With HSE, we obtain for Rb3PdH3 (P4/mmm) a calculated band gap of 2.12 eV. Calculations on Ga5O6 (P2/m) with r²SCAN yield a density of 5.82 g/cm³, a cohesive energy of 4.62 eV/atom and a states at Fermi level of 0.052 per eV per atom. Calculations on ClF3 (Imm2) with diffusion Monte Carlo on cohesion (with LDA's fixed nodes) yield a cohesive energy by diffusion Monte Carlo of 1.42 eV per atom. Calculations on Ac2MgSe4 (Pnma) with HSE yield an energy of formation of -2.00 eV per atom. With r²SCAN, we obtain for UPS (Pmma) an energy of formation of -1.49 eV per atom. Calculations on MgH2P2O5 (Fdd2) with GGA-PBE yield a net moment of 0.00 μB per atom. Calculations on CsN3 (C2/m) with r²SCAN yield a volume of 21.3 Å³ per atom. Calculations on Co4AsP3 (Pm) with r²SCAN yield an energy of formation of -0.41 eV per atom. Calculations on BaCuMnS3 (Cmcm) with r²SCAN yield an energy of formation of -1.26 eV per atom. Calculations on Cr2Se3 (R-3c) with r²SCAN yield a spin polarisation of a current along its best direction of 0.0 %, a largest altermagnetic splitting of 0.00 eV, a mean altermagnetic splitting of 0.000 eV and a lead of the best altermagnetic order over the best other of -88.3 meV per magnetic atom. Calculations on FeB3 (C2/m) with r²SCAN (remark: the magnetic order is undecided) yield a net moment of 0.00 μB per atom. With GGA-PBE, we obtain for VWC2 (R3m) a net moment of 0.00 μB per atom.